Formula, Symmetry, System, Method, Result
monoclinic ordered NiGe0.5Si0.5(001) surface, No. 4, 4.7 Å film, GGA-PBE, work function φ 4.53 eV
monoclinic In2Al5(100) surface, No. 12, 13.4 Å film, LDA, mean nearest-neighbor separation 2.791 angstrom; separation of the film's two opposite outermost atomic planes 12.69 angstrom; shortest nearest-neighbor distance 2.671 angstrom